Compound & Space group & System & Theory & Volume [Å³/atom] \\
\hline
Cd2Zn4S5Se & P3m1 & - & DFT (r2SCAN) & 22 \\
trigonal Zn$_{7}$HgSe$_{7}$Te & P3m1 & -2% uniaxial strain along [0001] & PET-OMat-S (machine-learned potential) & 25 \\
orthorhombic Mn$_{3}$Co$_{4}$Al & Cmmm & +0.75% biaxial strain in the (001) plane & MACE-MPA-0 (machine-learned potential) & 12 \\
Gd2CuPtAl8Ge4 & C2/m & - & DFT (r2SCAN) & 19 \\